Calculated properties

r2SCAN-D4//ωB97X-D3(BJ) run on reactant complex of the gas-phase reaction HfCl4 + cyclo[NHSiH2NHSiH2] → Hf(cyclo[NSiH2NHSiH2])Cl3 + HCl, singlet; second reactant: a molecular model of a silazane ring of two Si; surface modeled: silicon nitride (remark: not checked against measurements; a structure keeps a stray imaginary mode) finished: enthalpy change from the free reactants at 298 K = -80.5 kJ mol⁻¹
r2SCAN+rVV10 run on tetragonal (P42/nmc) Hf0.5Zr0.5O2 with Ba on 6.25% of the cation sites and compensating vacancies on 3.12% of the O sites, stress-free, one quasi-random Hf15Zr15Ba2O62 cell (remark: the tetragonal cell is distorted, and is tetragonal only on average) finished: Born effective charge Z* of Ba (average) = 2.84 e, Born effective charge Z* of Hf (average) = 5.23 e, Born effective charge Z* of Zr (average) = 5.33 e, Born effective charge Z* of O (average) = -2.65 e